{"formula": "Sc8MnCu2", "sg": "C2/m", "xc": "PBEsol", "mean bond length between the Mn site and its 8 nearest neighbours [Å]": 2.688}